{"compound": "CH3CH(CH3)NCH on the mixed nickel/silicon-terminated NiSi (111) surface", "method": "rev-vdW-DF2", "shortest C–Si bond length between adsorbate and surface [Å]": 1.94, "shortest N–Si bond length between adsorbate and surface [Å]": 1.77, "d_max(C-N) within the adsorbate [Å]": 1.47, "largest C-C bond length inside the adsorbate [Å]": 1.53}
{"compound": "the aqueous cleavage of the Al-O bond of AlF2(H2O)-OAl(OH)2(H2O) (a cluster model of Al2O3) by H2O2 (keeping its O-O bond)", "system": "3 further explicit waters, etchant at 1 mol/L, a path on which the metal first binds the new group", "method": "LC-ωPBE-D3(BJ)/SMD//B3LYP-D4", "remark": "this method missed its lab check; includes the metal's uptake of water; the metal may hold too few waters; forms with a further bridge, which can be much lower, were left out", "G(product complex) − G(separated reactants) at 25 °C [kJ mol⁻¹]": 12.2}
{"compound": "hexagonal lanthanum oxide", "system": "Pt interstitial defect", "method": "DD-RSH-CAM", "remark": "a further charge may be stable; a lower state may be missing; this method missed its lab check", "most positive stable charge state [e]": 4, "lowest charge state that is stable [e]": 0.00}
{"compound": "isolated system of one neutral magnesium atom and one neutral germanium atom", "system": "lowest electronic state found, positive when Ge carries the partial positive charge", "method": "scalar-relativistic r2SCAN", "net electric dipole at a pair distance of 1.8 Å [D]": -2.09, "net electric dipole at a pair distance of 2 Å [D]": -2.58, "net electric dipole at a pair distance of 2.2 Å [D]": -2.91, "net electric dipole at a pair distance of 2.4 Å [D]": -3.14}
{"compound": "fragmentation of surface-bound CH2C(C)NH2 into surface-bound CH2CC and NH2 on the (001) face of beta-Mo2N terminated by molybdenum and nitrogen", "method": "rev-vdW-DF2", "remark": "this method missed its lab check; the program warned about an electronic state", "activation barrier relative to the adsorbed reactant [eV]": 1.07}
{"compound": "free-standing (010) slab of polar orthorhombic (Pca21) HfO2 with 8 cation layers", "system": "polar axis along c, in-plane lattice parameters relaxed, areas refer to the as-cut cell, clean surfaces", "method": "r2SCAN+rVV10", "remark": "not checked against measurements", "γ_surf (mean of both faces) [J/m^2]": 2.32, "ΔE vs. bulk monoclinic (P21/c) [meV per cation]": 521.0, "energy of the parent bulk crystal relative to the bulk monoclinic (P21/c) phase [meV per cation]": 44.8, "absolute electrostatic potential energy difference between the vacuum regions on either side of the slab [eV]": 0.00}
{"compound": "amorphous SiN:H network in which H makes up 20% of the atoms (Si44N62H26 cell)", "system": "reaction Si-N + H2S → Si-SH + H-N of one molecule with one Si-N bond, at one 1.79 Å bond picked for a low transition state, with the attacked Si bonded to 1 H and 3 N, and the leaving N to 1 H and 2 Si at angles of 119° and 126° to the bond, with the molecule beside it, before it reacts", "method": "r2SCAN+rVV10", "remark": "the glass is a bond-switching model", "Si···N separation of the attacked centre and the leaving atom [Å]": 1.81, "Si–S_mol distance at the attacked Si [Å]": 3.07, "S(molecule)–H(transferred) distance [Å]": 1.35, "distance between the leaving-group nitrogen and the transferring hydrogen [Å]": 3.09}
{"compound": "sphalerite zinc telluride", "system": "Al interstitial defect", "method": "DD-RSH-CAM", "remark": "a lower state may be missing; the guest may have taken a host atom's site; spin-orbit coupling matters here, and is left out; this method missed its lab check", "transition level ε(2+/+) measured from the VBM [eV]": 0.95, "transition level ε(2+/+) measured down from the CBM [eV]": 1.86, "transition level ε(+/-) measured from the VBM [eV]": 2.45, "transition level ε(+/-) measured down from the CBM [eV]": 0.36}